## AgPS3 (space group C2/m), electrons
HSE06 + spin-orbit coupling results
300 K Seebeck coefficient when doped to 1e+18 carriers per cubic centimeter: -553 μV/K
300 K Seebeck coefficient when doped to 1e+19 carriers per cubic centimeter: -356 μV/K
300 K Seebeck coefficient when doped to 1e+20 carriers per cubic centimeter: -169 μV/K
300 K Seebeck coefficient when doped to 1e+21 carriers per cubic centimeter: -49 μV/K

## alpha-PbO2-type tin dioxide, mobile electrons
r2SCAN + spin-orbit coupling results
300 K Seebeck coefficient when doped to 1e+18 carriers per cubic centimeter: -294 μV/K
300 K Seebeck coefficient when doped to 1e+19 carriers per cubic centimeter: -121 μV/K
300 K Seebeck coefficient when doped to 1e+20 carriers per cubic centimeter: -31 μV/K

## orthorhombic LuAP (space group No. 74), mobile electrons
HSE06 + spin-orbit coupling results
300 K Seebeck coefficient when doped to 1e+18 carriers per cubic centimeter: -440 μV/K
300 K Seebeck coefficient when doped to 1e+19 carriers per cubic centimeter: -246 μV/K
300 K Seebeck coefficient when doped to 1e+20 carriers per cubic centimeter: -88 μV/K
300 K Seebeck coefficient when doped to 1e+21 carriers per cubic centimeter: -22 μV/K

## rhombohedral O₃PtZn (space group No. 148), free holes
HSE06 + spin-orbit coupling results
300 K Seebeck coefficient when doped to 1e+18 carriers per cubic centimeter: 725 μV/K
300 K Seebeck coefficient when doped to 1e+19 carriers per cubic centimeter: 527 μV/K
300 K Seebeck coefficient when doped to 1e+20 carriers per cubic centimeter: 330 μV/K
300 K Seebeck coefficient when doped to 1e+21 carriers per cubic centimeter: 146 μV/K

## orthorhombic BaSn (space group No. 63), mobile electrons
r2SCAN + spin-orbit coupling results
remark: The undoped crystal's own electrons and holes change the coefficient by 10 μV/K or more up to 10²¹ per cm³ at 300 K, up to 10²¹ at 600 K and up to 10²¹ at 900 K, and the second set's often at heavier doping and lower temperature too. Those values hang on the overlap, and on giving electrons and holes the same relaxation time. r2SCAN can close a real gap. HSE06 gives these bands no gap
300 K Seebeck coefficient when doped to 1e+18 carriers per cubic centimeter: -5 μV/K
300 K Seebeck coefficient when doped to 1e+19 carriers per cubic centimeter: -5 μV/K
300 K Seebeck coefficient when doped to 1e+20 carriers per cubic centimeter: -6 μV/K
300 K Seebeck coefficient when doped to 1e+21 carriers per cubic centimeter: -17 μV/K

## tetragonal BaCaSi (space group No. 129), free holes
r2SCAN + spin-orbit coupling results
remark: The undoped crystal's own electrons and holes change the coefficient by 10 μV/K or more up to 10¹⁸ per cm³ at 300 K, up to 10²⁰ at 600 K and up to 10²⁰ at 900 K, and the second set's often at heavier doping and lower temperature too. Those values, of which some even have their sign reversed, hang on the gap, and on giving electrons and holes the same relaxation time. r2SCAN usually makes a gap too narrow. HSE06 gives these bands a gap of 0.44 eV
300 K Seebeck coefficient when doped to 1e+18 carriers per cubic centimeter: 298 μV/K
300 K Seebeck coefficient when doped to 1e+19 carriers per cubic centimeter: 349 μV/K
300 K Seebeck coefficient when doped to 1e+20 carriers per cubic centimeter: 180 μV/K
300 K Seebeck coefficient when doped to 1e+21 carriers per cubic centimeter: 50 μV/K

## monoclinic Cu₂MgS₃SeSi (space group No. 8), mobile electrons
r2SCAN + spin-orbit coupling results
300 K Seebeck coefficient when doped to 1e+18 carriers per cubic centimeter: -322 μV/K
300 K Seebeck coefficient when doped to 1e+19 carriers per cubic centimeter: -143 μV/K
300 K Seebeck coefficient when doped to 1e+20 carriers per cubic centimeter: -42 μV/K
300 K Seebeck coefficient when doped to 1e+21 carriers per cubic centimeter: -56 μV/K

## monoclinic La₂O₉SiTi₂ (space group No. 12), mobile electrons
r2SCAN + spin-orbit coupling results
300 K Seebeck coefficient when doped to 1e+18 carriers per cubic centimeter: -687 μV/K
300 K Seebeck coefficient when doped to 1e+19 carriers per cubic centimeter: -489 μV/K
300 K Seebeck coefficient when doped to 1e+20 carriers per cubic centimeter: -288 μV/K
300 K Seebeck coefficient when doped to 1e+21 carriers per cubic centimeter: -74 μV/K

## tetragonal BeCdTe₂ (space group No. 122), free holes
HSE06 + spin-orbit coupling results
300 K Seebeck coefficient when doped to 1e+18 carriers per cubic centimeter: 450 μV/K
300 K Seebeck coefficient when doped to 1e+19 carriers per cubic centimeter: 260 μV/K
300 K Seebeck coefficient when doped to 1e+20 carriers per cubic centimeter: 102 μV/K
300 K Seebeck coefficient when doped to 1e+21 carriers per cubic centimeter: 30 μV/K

## PbS2 (space group I4/mcm), electrons
HSE06 + spin-orbit coupling results
300 K Seebeck coefficient when doped to 1e+18 carriers per cubic centimeter: -396 μV/K
300 K Seebeck coefficient when doped to 1e+19 carriers per cubic centimeter: -208 μV/K
300 K Seebeck coefficient when doped to 1e+20 carriers per cubic centimeter: -68 μV/K

## orthorhombic InSr (space group No. 43), mobile electrons
HSE06 + spin-orbit coupling results
300 K Seebeck coefficient when doped to 1e+18 carriers per cubic centimeter: -41 μV/K
300 K Seebeck coefficient when doped to 1e+19 carriers per cubic centimeter: -42 μV/K
300 K Seebeck coefficient when doped to 1e+20 carriers per cubic centimeter: -51 μV/K
300 K Seebeck coefficient when doped to 1e+21 carriers per cubic centimeter: -41 μV/K

## natisite-type GeNa₂O₅Ti, mobile electrons
HSE06 + spin-orbit coupling results
300 K Seebeck coefficient when doped to 1e+18 carriers per cubic centimeter: -711 μV/K
300 K Seebeck coefficient when doped to 1e+19 carriers per cubic centimeter: -513 μV/K
300 K Seebeck coefficient when doped to 1e+20 carriers per cubic centimeter: -318 μV/K
300 K Seebeck coefficient when doped to 1e+21 carriers per cubic centimeter: -142 μV/K

## hexagonal GeLiTb (space group No. 189), mobile electrons
r2SCAN + spin-orbit coupling results
remark: The undoped crystal's own electrons and holes change the coefficient by 10 μV/K or more up to 10¹⁹ per cm³ at 300 K, up to 10²⁰ at 600 K and up to 10²⁰ at 900 K, and the second set's often at heavier doping and lower temperature too. Those values hang on the overlap, and on giving electrons and holes the same relaxation time. r2SCAN can close a real gap. In the DFT code and without spin-orbit coupling, HSE06 gives these bands no gap
300 K Seebeck coefficient when doped to 1e+18 carriers per cubic centimeter: -46 μV/K
300 K Seebeck coefficient when doped to 1e+19 carriers per cubic centimeter: -51 μV/K
300 K Seebeck coefficient when doped to 1e+20 carriers per cubic centimeter: -52 μV/K
300 K Seebeck coefficient when doped to 1e+21 carriers per cubic centimeter: -11 μV/K

## monoclinic Pb₆S₅ (space group No. 12), free holes
r2SCAN + spin-orbit coupling results
remark: The undoped crystal's own electrons and holes change the coefficient by 10 μV/K or more up to 10²⁰ per cm³ at 300 K, up to 10²⁰ at 600 K and up to 10²¹ at 900 K, and the second set's often at heavier doping and lower temperature too. Those values, of which some even have their sign reversed, hang on the overlap, and on giving electrons and holes the same relaxation time. r2SCAN can close a real gap. HSE06 gives these bands no gap
300 K Seebeck coefficient when doped to 1e+18 carriers per cubic centimeter: -15 μV/K
300 K Seebeck coefficient when doped to 1e+19 carriers per cubic centimeter: -14 μV/K
300 K Seebeck coefficient when doped to 1e+20 carriers per cubic centimeter: 5 μV/K
300 K Seebeck coefficient when doped to 1e+21 carriers per cubic centimeter: 27 μV/K

## monoclinic palladium sulfate (space group No. 15), free holes
r2SCAN + spin-orbit coupling results
remark: The undoped crystal's own electrons and holes change the coefficient by 10 μV/K or more up to 10¹⁸ per cm³ at 900 K, and the second set's often at heavier doping and lower temperature too. Those values hang on the gap, and on giving electrons and holes the same relaxation time. r2SCAN usually makes a gap too narrow. HSE06 gives these bands a gap of 3.15 eV; The holes are so heavy that they may hop rather than move in bands, which the calculation assumes
300 K Seebeck coefficient when doped to 1e+18 carriers per cubic centimeter: 770 μV/K
300 K Seebeck coefficient when doped to 1e+19 carriers per cubic centimeter: 572 μV/K
300 K Seebeck coefficient when doped to 1e+20 carriers per cubic centimeter: 375 μV/K
300 K Seebeck coefficient when doped to 1e+21 carriers per cubic centimeter: 184 μV/K

## quartz-type boron phosphate (space group No. 152), mobile electrons
HSE06 + spin-orbit coupling results
300 K Seebeck coefficient when doped to 1e+18 carriers per cubic centimeter: -415 μV/K
300 K Seebeck coefficient when doped to 1e+19 carriers per cubic centimeter: -223 μV/K
300 K Seebeck coefficient when doped to 1e+20 carriers per cubic centimeter: -74 μV/K

## MoO3-II (space group P21/m), holes
HSE06 + spin-orbit coupling results
300 K Seebeck coefficient when doped to 1e+18 carriers per cubic centimeter: 678 μV/K
300 K Seebeck coefficient when doped to 1e+19 carriers per cubic centimeter: 479 μV/K
300 K Seebeck coefficient when doped to 1e+20 carriers per cubic centimeter: 281 μV/K
300 K Seebeck coefficient when doped to 1e+21 carriers per cubic centimeter: 92 μV/K

## La2SnS5 (space group Pbam), holes
HSE06 + spin-orbit coupling results
300 K Seebeck coefficient when doped to 1e+18 carriers per cubic centimeter: 513 μV/K
300 K Seebeck coefficient when doped to 1e+19 carriers per cubic centimeter: 317 μV/K
300 K Seebeck coefficient when doped to 1e+20 carriers per cubic centimeter: 138 μV/K
300 K Seebeck coefficient when doped to 1e+21 carriers per cubic centimeter: 44 μV/K

## HgCd2Se2S (space group Cmc21), electrons
r2SCAN + spin-orbit coupling results
remark: The undoped crystal's own electrons and holes change the coefficient by 10 μV/K or more up to 10¹⁸ per cm³ at 900 K, and the second set's often at heavier doping and lower temperature too. Those values hang on the gap, and on giving electrons and holes the same relaxation time. r2SCAN usually makes a gap too narrow. HSE06 gives these bands a gap of 1.11 eV
300 K Seebeck coefficient when doped to 1e+18 carriers per cubic centimeter: -179 μV/K
300 K Seebeck coefficient when doped to 1e+19 carriers per cubic centimeter: -58 μV/K

## monoclinic As₃GeSi₂ (space group No. 12), free holes
r2SCAN + spin-orbit coupling results
remark: The undoped crystal's own electrons and holes change the coefficient by 10 μV/K or more up to 10¹⁸ per cm³ at 900 K, and the second set's often at heavier doping and lower temperature too. Those values hang on the gap, and on giving electrons and holes the same relaxation time. r2SCAN usually makes a gap too narrow. HSE06 gives these bands a gap of 1.24 eV
300 K Seebeck coefficient when doped to 1e+18 carriers per cubic centimeter: 530 μV/K
300 K Seebeck coefficient when doped to 1e+19 carriers per cubic centimeter: 333 μV/K
300 K Seebeck coefficient when doped to 1e+20 carriers per cubic centimeter: 140 μV/K
300 K Seebeck coefficient when doped to 1e+21 carriers per cubic centimeter: 17 μV/K

## monoclinic AlCuSSe (space group No. 9), free holes
HSE06 + spin-orbit coupling results
300 K Seebeck coefficient when doped to 1e+18 carriers per cubic centimeter: 481 μV/K
300 K Seebeck coefficient when doped to 1e+19 carriers per cubic centimeter: 288 μV/K
300 K Seebeck coefficient when doped to 1e+20 carriers per cubic centimeter: 132 μV/K
300 K Seebeck coefficient when doped to 1e+21 carriers per cubic centimeter: 76 μV/K

## tetragonal Bi₂NiRuZr₂ (space group No. 122), free holes
HSE06 + spin-orbit coupling results
300 K Seebeck coefficient when doped to 1e+18 carriers per cubic centimeter: 460 μV/K
300 K Seebeck coefficient when doped to 1e+19 carriers per cubic centimeter: 274 μV/K
300 K Seebeck coefficient when doped to 1e+20 carriers per cubic centimeter: 130 μV/K
300 K Seebeck coefficient when doped to 1e+21 carriers per cubic centimeter: 65 μV/K

## orthorhombic Au₇Rb₃ (space group No. 65), free holes
r2SCAN + spin-orbit coupling results
remark: The undoped crystal's own electrons and holes change the coefficient by 10 μV/K or more up to 10²¹ per cm³ at 300 K, up to 10²¹ at 600 K and up to 10²¹ at 900 K, and the second set's often at heavier doping and lower temperature too. Those values, of which some even have their sign reversed, hang on the overlap, and on giving electrons and holes the same relaxation time. r2SCAN can close a real gap. HSE06 gives these bands no gap
300 K Seebeck coefficient when doped to 1e+18 carriers per cubic centimeter: -2 μV/K
300 K Seebeck coefficient when doped to 1e+19 carriers per cubic centimeter: -2 μV/K
300 K Seebeck coefficient when doped to 1e+20 carriers per cubic centimeter: -2 μV/K
300 K Seebeck coefficient when doped to 1e+21 carriers per cubic centimeter: -2 μV/K

## monoclinic double perovskite HfLa₂MgO₆, mobile electrons
r2SCAN + spin-orbit coupling results
300 K Seebeck coefficient when doped to 1e+18 carriers per cubic centimeter: -721 μV/K
300 K Seebeck coefficient when doped to 1e+19 carriers per cubic centimeter: -522 μV/K
300 K Seebeck coefficient when doped to 1e+20 carriers per cubic centimeter: -325 μV/K
300 K Seebeck coefficient when doped to 1e+21 carriers per cubic centimeter: -132 μV/K